Calculated properties

compound & case & theory & remark & electron-impact total ionization cross section (TICS) at 8 eV [Å²] & electron-impact total ionization cross section (TICS) at 10 eV [Å²] & electron-impact total ionization cross section (TICS) at 12 eV [Å²] & electron-impact total ionization cross section (TICS) at 15 eV [Å²] & electron-impact total ionization cross section (TICS) at 20 eV [Å²] & electron-impact total ionization cross section (TICS) at 30 eV [Å²] \\
\hline
gaseous Cu(acac)(CNMe) & name: (acetylacetonato)(methyl isocyanide)copper & binary-encounter-Bethe (BEB) theory on Hartree-Fock orbitals with an ωB97M-V threshold & not checked against measurements; its ionization threshold is unsure; Hartree-Fock's electronic state may differ from DFT's & 0.142 & 0.652 & 1.23 & 2.64 & 6.58 & 13.3 \\
gaseous Zr(OH) & name: hydroxozirconium & binary-encounter-Bethe (BEB) theory on Hartree-Fock orbitals with an ωB97M-V threshold & not checked against measurements; Hartree-Fock's electronic state may differ from DFT's & 1.07 & 2.32 & 3.35 & 4.49 & 5.91 & 7.30 \\